{"compound": "1T'-MoTe2(001)/cubic Ir(111)", "method": "r²SCAN+rVV10", "work of separation W_sep [J m-2]": 1.67, "shortest nearest-neighbour distance across the interface [Å]": 2.63, "CPD [eV]": -0.806}
{"compound": "P-3m1 Sb2Te(0001) on P63/mcm Ti5Si3(0001)", "method": "r²SCAN+rVV10", "work of separation W_sep [J m-2]": 2.10, "shortest nearest-neighbour distance across the interface [Å]": 2.75, "CPD [eV]": 1.42}
{"compound": "cubic K2PdCl6(111)/hexagonal BeO(10-10)", "method": "r²SCAN+rVV10", "work of separation W_sep [J m-2]": 0.338, "shortest nearest-neighbour distance across the interface [Å]": 2.45, "dipole-induced potential shift at the interface [eV]": -0.353}
{"compound": "half-Heusler YNiSb(110)/hexagonal MoTe2(0001)", "method": "r²SCAN+rVV10", "work of separation W_sep [J m-2]": 0.758, "shortest nearest-neighbour distance across the interface [Å]": 2.51, "dipole-induced potential shift at the interface [eV]": -0.573}